## Cu2ZnSnS2Se2 in C2
M06-HF results
calculated Eg (direct): 6.385 eV

## Cs2Na2HfS4 in C222
HSE06 results
calculated E_gap: 3.94 eV

## Zr6AgAu in #200
HSE06 results
average DOS within approximately ±0.2 eV of the Fermi level: 0.668 states/eV per atom

## TiNb2WC4 in #160
r2SCAN results
heat of formation: -0.60 eV atom⁻¹

## CaScAgTe3 in #63, using the SrScAgTe3 cell parameters
TASK results
calculated E_gap: 1.02 eV

## ScRh5Sb in P4/mmm
r2SCAN results
atomic volume: 16.3 Å³ per atom

## Cu3AgGe2S4Se2 in #1
r2SCAN results
mass density: 4.981 g cm⁻³
average nearest-neighbor distance ⟨dNN⟩: 2.291 Å
a: 6.391 Å
lattice constant b: 6.595 Å
length of lattice vector c: 6.628 Å
⟨d⟩ from the Ge site to its 4 NNs: 2.334 Å

## Pt3Cu2 in R-3m
r2SCAN+SOC results
average DOS within approximately ±0.2 eV of the Fermi level: 0.729 states/eV per atom